First-principles data

The C_{O}-Si_{Al} complex in α-Al2O3 (space group R-3c, no. 167) (charge +1, spin 1, about C1 symmetry, nucleus: Al with 5 O at 1.81 to 1.99 Å and 1 C at 2.18 Å, 2.18 Å from the atom with the most spin) was studied in HSE (remark: the isotropic part lacks core polarization), where its a_iso(²⁷Al) equals 27.3 MHz and its ²⁷Al dipolar hyperfine coupling b (A∥ = a_iso + 2b) equals 6.31 MHz.

Within r²SCAN on HSE06 geometries, the Y_{Al}-Vac_{N} complex in wurtzite AlN (space group P63mc, no. 186) (charge +2, spin 1/2, about Cs symmetry, nucleus: Al with 3 N at 1.82 to 1.85 Å, with the most spin, mean of 2 alike) (remark: the isotropic part lacks core polarization) is found to have an a_iso(²⁷Al) of 79.9 MHz and a ²⁷Al dipolar hyperfine coupling b (A∥ = a_iso + 2b) of 14.6 MHz.